compound	space group	case	functional	onset of strong absorption (10 per μm) [eV]	reflectance at 589 nm [%]	refractive index at 589 nm	extinction coefficient at 589 nm	refractive index at 193 nm	extinction coefficient at 193 nm
thortveitite-type Mg2As2O7	-	uniaxially strained by +2% along [010], zero transverse strain	PBEsol	4.391	9.825	1.913	0.000	1.980	0.443
TlGaCl6	C2, No. 5	-	TM	3.143	13.10	2.135	0.000	1.948	0.228